Computed values

NBT (NaBiTi₂O₆) in #146, neutral vacant bismuth site (Va_{Bi}), supercell size: 40 atoms; HSE06+D3(BJ); calculated widest gap near the Fermi level 1.835 eV; calculated gap between filled and empty levels 1.082 eV; net spin moment of the cell 1 μB; largest spin moment on one atom 0.216 μB [expt.: undoped Na0.5Bi0.5TiO3 (alloy, R3c): optical gap = 3.03 eV (ceramic, direct-gap Tauc extrapolation, UV-visible Tauc plot)]
HfSSe, neutral antisite selenium on the sulfur sublattice (Se_{S}) in a sheet, supercell size: 36 atoms; DFT-PBE; calculated widest gap near the Fermi level 0.665 eV; calculated gap between filled and empty levels 0.665 eV
Hg6Si2O7, Zn substituting for Hg (site 2 of 2) in a sheet, 16.7% Zn; HSE06@PBE; calculated widest gap near the Fermi level 3.089 eV; calculated gap between filled and empty levels 3.089 eV
cubic spinel zinc gallium oxide, neutral antisite gallium on the zinc sublattice (Ga_{Zn}), supercell size: 28 atoms; DFT-PBEsol; calculated widest gap near the Fermi level 2.165 eV; calculated gap between filled and empty levels 0.000 eV
trigonal elemental selenium, antimony on a lattice site (Sb_{Se}), 1/27 substitution; mBJ (remark: doubtful); calculated widest gap near the Fermi level 0.477 eV [expt.: undoped Se (gray, helical chains, P3121): band gap = 1.84 eV]
kesterite copper zinc tin sulfide, neutral antisite copper on the zinc sublattice (Cu_{Zn}), supercell size: 32 atoms; LAK; calculated widest gap near the Fermi level 0.736 eV; calculated gap between filled and empty levels 0.000 eV
AlInO₃ in #8, neutral antisite indium on the aluminum sublattice (In_{Al}) (6-fold site), supercell size: 30 atoms; DFT-PBEsol; calculated widest gap near the Fermi level 1.930 eV; calculated gap between filled and empty levels 1.930 eV
SnHfGe₂Si₂N₈ in #1; rSCAN; calculated widest gap near the Fermi level 2.021 eV; calculated gap between filled and empty levels 2.021 eV
Li2MnN2 in P-3m1, C substituting for N, 4.17% C; DFT-r2SCAN; calculated widest gap near the Fermi level 0.731 eV; calculated gap between filled and empty levels 0.301 eV
Ge₂N₂O in #36, neutral vacant oxygen site (Va_{O}), supercell size: 30 atoms; DFT-PBE; calculated widest gap near the Fermi level 2.644 eV; calculated gap between filled and empty levels 2.644 eV
AlIn₂P₂As in #156; r2SCAN+D3(BJ); calculated widest gap near the Fermi level 1.532 eV; calculated gap between filled and empty levels 1.532 eV
MoWCa₂O₈ in #5, oxygen-site nitrogen (N_{O}) (site 1 of 4), doped with 6.25% nitrogen; PBE0@PBE (remark: doubtful); calculated widest gap near the Fermi level 2.827 eV